Computed values

- one Mn atom on free-standing pristine monolayer h-BN, at 6% biaxial tension: RPBE on r2SCAN+rVV10 geometries (remark: not checked against measurements; assumes that the spin changes freely) barrier to pass through the sheet from where it lands 3.48 eV
- amorphous indium zinc oxide with an atomic In:Zn ratio of 1:2, O atom (bonded to 3 In; 3.34 Å from the defect) at an O vacancy holding two H (charge 0; as two H on metals; the missing O was bonded to 2 In and 2 Zn; nearest metals In at 2.1 Å, Zn at 2.2 Å, Zn at 2.4 Å, In at 2.8 Å and Zn at 3.0 Å): DFT (r2SCAN) (remark: such values missed their lab check; a learned potential made the glass; includes a lasting rearrangement of the glass) quadrupole coupling C_Q of ¹⁷O 5.17 MHz, field-gradient asymmetry η 0.85
- OH⁻-mediated Si–N bond breaking in the Si(NH₂)₃-NH₂ cluster model of silicon nitride in water, with 4 extra explicit water molecules and 1 M etchant, via an associative route: DLPNO-CCSD(T)/CBS//B3LYP-D4 plus ωB97M-V/SMD solvation (remark: this method missed its lab check) Gibbs energy of the reactant complex relative to the separated reactants (25 °C) 28.0 kJ/mol, Gibbs energy of the first transition state relative to the separated reactants (Si-O forms, 25 °C) 65.3 kJ/mol, Gibbs energy of the first intermediate relative to the separated reactants (adduct, 25 °C) 38.1 kJ/mol, Gibbs energy of the second intermediate relative to the separated reactants (adduct, 25 °C) 13.4 kJ/mol, Gibbs energy of the third transition state relative to the separated reactants (Si-N breaks, 25 °C) 19.2 kJ/mol, Gibbs energy of the product complex relative to the separated reactants (25 °C) -47.4 kJ/mol
- cubic scandia, pair made of a nitrogen-for-oxygen substitution and a nitrogen-for-oxygen substitution, charge +3, C1 symmetry, local vibrational mode: the only one, mainly a stretch of N-N: DFT (r2SCAN) (remark: its lab check passed, but had no case like this) harmonic wavenumber 1898 cm-1, harmonic wavenumber (¹⁵N in place of ¹⁴N at both of the defect's N) 1834 cm-1
- 4H-silicon carbide in No. 186, pair made of a carbon antisite on the silicon site and a vanadium-for-silicon substitution, 4H polytype, charge +1, Cs symmetry, local vibrational mode: the highest of 6 found about its light atoms, mostly of atoms other than the defect's C, in a phonon gap: DFT (r2SCAN) (remark: its lab check passed, but had no case like this; the defect has a further local mode, which wasn't calculated) harmonic wavenumber 711 cm-1
- Zn(C₂H₅)₂* → Zn(C₂H₅)* + C₂H₅* on Pt(111): harmonic transition-state theory on RPBE//rev-vdW-DF2 (remark: it probably has a faster way to split; the saddle is mainly another motion than the bond's breaking) log10 of the forward rate constant in s⁻¹ (200 °C) 12.0, log10 of the forward rate constant in s⁻¹ (300 °C) 12.1, log10 of the forward rate constant in s⁻¹ (400 °C) 12.2, log10 of the backward rate constant in s⁻¹ (300 °C, per site at unit coverages) 0.4, log10 of the reaction probability per collision from the gas (300 °C) -1.7
- near-surface diffusion of O deeper into Co/Si-terminated CoSi(100), 5.1 oxygen adatoms per square nanometer (4 per cell), all left on the surface but the most weakly bound, which moves from its best surface site to its best buried site no deeper than 2.15 Å: rev-vdW-DF2 + harmonic transition-state theory (remark: not checked against measurements; rough, as the saddle is mainly a motion of other atoms; the saddle leads to a state with another adatom moved) log10 of the rate constant in s⁻¹ (200 °C) -5.0, log10 of the rate constant in s⁻¹ (300 °C) -1.9, log10 of the rate constant in s⁻¹ (400 °C) 0.3
- monoclinic ZrO2 in P21/c, Nb on Zr's site next to interstitial F, charge +1, spin 1/2, about C1 symmetry: r2SCAN on HSE06 geometries (remark: a lower, rearranged state exists) net spin on all the F atoms 0.09 electrons, net spin on all the Nb atoms 0.00 electrons, net spin on all the O atoms 0.93 electrons, net spin on all the Zr atoms -0.02 electrons
- MgF2 in P42/mnm, rutile-type structure, in shear on (010) along [001], other stresses relaxed: DFT (PBEsol) true shear stress (at 1.4% shear strain) 0.73 GPa, true shear stress (at 3.5% shear strain) 1.83 GPa, true shear stress (at 7% shear strain) 3.62 GPa, true shear stress (at 10.5% shear strain) 5.32 GPa, true shear stress (at 14% shear strain) 6.92 GPa, true shear stress (at 17.5% shear strain) 8.36 GPa
- amorphous indium gallium oxide with an atomic In:Ga ratio of 2:1, O atom (bonded to 2 In and 1 Ga; 2.66 Å from the defect) at an O vacancy holding two H (charge 0; as two H on metals; the missing O was bonded to 4 In; nearest metals In at 2.2 Å, In at 2.2 Å, In at 2.3 Å, In at 2.4 Å and Ga at 3.7 Å): HSE06 on r2SCAN geometries (remark: such values missed their lab check; a learned potential made the glass) quadrupole coupling C_Q of ¹⁷O 5.06 MHz
- clean (111) surface of copper, surface Cu atom (bonded to 9 Cu, and to N of the adsorbate; 0.3 Å above the adsorbate-free surface's top heavy atom; one of 2 alike) beside intact adsorbed Zr(NMe2)4, adsorbed at a surface density of 0.67 × 10¹⁴ per cm²: RPBE ΔSCF on r2SCAN+rVV10 geometries (remark: its lab check passed, but had no case like this) core-level Cu 2p3/2 binding energy (from the Fermi level, calibrated to one measured line) 932.60 eV, core-level Cu 2p3/2 binding-energy shift (relative to the substrate's own line) -0.21 eV
- surface-hydroxylated anatase TiO₂(001) (4.7 OH_t/nm²), surface O atom (bonded to Ti, and to Ti of the adsorbate; 0.4 Å above the adsorbate-free surface's top heavy atom) beside the adsorbed product of the step O-H* + TiCl4 → O-TiCl3* + HCl, adsorbed at a surface density of 0.78 × 10¹⁴ per cm²: r2SCAN on r2SCAN+rVV10 geometries (remark: the real surface's full reconstruction is left out; the product may have lower forms) Bader charge of O (ground state) -1.04 e, Bader charge of O (with the core hole, counting its charge) -0.69 e